First-principles data

PBEsol predicts that cubic BaTiO3 (Pm-3m) (-1.2% biaxial strain in the (001) plane) has an energy difference ΔE with respect to the unstrained lattice of 4.391 meV atom⁻¹ and a mean in-plane stress σ∥ (positive = tensile) of -4.524 GPa.

PET-OMAD-S (machine-learned potential) gives MgCo₂O₄ (Pmmn) (-3.6% biaxial strain in the (100) plane, other dimensions held) an energy difference ΔE with respect to the unstrained lattice of 33.45 meV atom⁻¹ and a mean in-plane stress σ∥ (positive = tensile) of -17.04 GPa.

MACE-MPA-0 (machine-learned potential) gives half-Heusler IrMnSb (F4̄3m) (+2.4% uniaxial strain along [001], other dimensions held) an energy difference ΔE with respect to the unstrained lattice of 5.781 meV atom⁻¹ and a uniaxial tensile stress (negative in compression) of 3.922 GPa.

PET-MAD-S 1.6+D3(BJ) (machine-learned potential) gives As₄S₄TeSe (Imm2) (-3% uniaxial strain along [100]) an energy difference ΔE with respect to the unstrained lattice of 5.533 meV atom⁻¹ and a uniaxial tensile stress (negative in compression) of -2.250 GPa.